{"formula": "Mn2CoSn", "sg": "Imm2", "xc": "DFT-r2SCAN", "shear modulus μ [GPa]": 43, "modulus of elasticity in tension [GPa]": 113}
{"formula": "rhombohedral Sc2Cr2GeO11(0001) surface", "sg": "R-3", "xc": "r2SCAN+rVV10", "depth of the valence band maximum below the vacuum level in semilocal DFT [eV]": 9.24, "semilocal electron affinity χ = E_vac − EC [eV]": 7.12}
{"formula": "orthorhombic TiW2B4", "sg": "Immm", "xc": "DFT-r2SCAN", "bulk elastic modulus [GPa]": 323}
{"formula": "monoclinic Li15CuAl16O32", "sg": "P2", "xc": "DFT-HSE06", "V/N [A^3/atom]": 10.5}
{"formula": "InGaSb2", "sg": "I-42d", "xc": "r2SCAN+rVV10", "shear modulus μ [GPa]": 28, "modulus of elasticity in tension [GPa]": 71}
{"formula": "monoclinic Co2Sb3As", "sg": "P21", "xc": "r2SCAN+rVV10", "bulk elastic modulus [GPa]": 119}
{"formula": "CaNiAl2", "sg": "Cmcm", "xc": "DFT-r2SCAN", "volumetric mass density [g/cc]": 3.40, "formation energy with respect to competing phases [meV atom⁻¹]": -18, "atomisation energy per atom [eV per atom]": 3.98, "density of states at the Fermi level [per eV per atom]": 0.45}
{"formula": "orthorhombic Co2Pd2Pt(010) surface", "sg": "Cmcm", "xc": "DFT-r2SCAN", "DFT-r2SCAN adsorption energy of atomic oxygen [eV]": 0.04}
{"formula": "TaTeS", "sg": "P-3m1", "xc": "optB86b-vdW", "remark": "the magnetic order is undecided", "maximum local magnetic moment [μ_B]": 0.08, "μ_0M_s [T]": 0.04, "magnitude of the spin polarisation of the Fermi-level density of states [%]": 6, "energy change from FM to the most stable non-FM ordering [meV per magnetic atom]": 1}
{"formula": "orthorhombic CuZnGeO4", "sg": "Imma", "xc": "DFT-HSE06", "theoretical minimum direct band gap [eV]": 3.13, "volumetric mass density [g/cc]": 6.08, "formation energy with respect to competing phases [meV atom⁻¹]": 15}
{"formula": "C40 TaSi2", "sg": "P6422", "case": "(11-21) surface", "xc": "DFT-r2SCAN", "surface energy per unit area [J m⁻²]": 2.10}
{"formula": "Cs2SnTe3", "sg": "Cmce", "xc": "r2SCAN+rVV10", "theoretical band gap [eV]": 1.22}
{"formula": "Ag11V4O16", "sg": "P1", "xc": "r2SCAN+U", "magnetic moment [μB/atom]": 0.01}
{"formula": "trigonal LGSe", "sg": "P3m1", "xc": "r2SCAN+rVV10", "magnetic moment [μB/atom]": 0.00}
{"formula": "rhombohedral Zr2BC", "sg": "R-3m", "xc": "DFT-r2SCAN", "formation energy [eV per atom]": -0.72}
{"formula": "hexagonal ThTeSe", "sg": "P-62m", "xc": "r2SCAN+rVV10", "magnetic moment [μB/atom]": 0.00}
{"formula": "tetragonal Rh2NbGa", "sg": "I4/mmm", "xc": "DFT-r2SCAN", "formation energy [eV per atom]": -0.69}
{"formula": "rhombohedral RePtAg", "sg": "R-3m", "xc": "DFT-r2SCAN", "formation energy [eV per atom]": -0.08}
{"formula": "alpha-Zr", "sg": "P63/mmc", "case": "(10-13) surface", "xc": "DFT-r2SCAN", "electron work function [eV]": 3.50, "expt.": "Zr (P63/mmc): work function 4.2 eV"}
{"formula": "orthorhombic YSc7V7O28(NO4)", "sg": "Fmm2", "case": "(010) face", "xc": "DFT-r2SCAN", "surface energy per unit area [J m⁻²]": 0.54}
{"formula": "monoclinic LaV3O9", "sg": "P21/m", "xc": "DFT-HSE06", "formation energy [eV per atom]": -2.70}
{"formula": "tetragonal Sc4RuRhPb2", "sg": "P4/mmm", "xc": "DFT-r2SCAN", "volumetric mass density [g/cc]": 8.09, "formation energy with respect to competing phases [meV atom⁻¹]": 45, "atomisation energy per atom [eV per atom]": 4.83, "density of states at the Fermi level [per eV per atom]": 0.50}
{"formula": "tetragonal WRe2N3", "sg": "P4/mmm", "xc": "DFT-r2SCAN", "magnetic moment [μB/atom]": 0.00}
{"formula": "orthorhombic Ba2In2Se5(010) surface", "sg": "Pna21", "xc": "r2SCAN+rVV10", "surface energy per unit area [J m⁻²]": 0.50}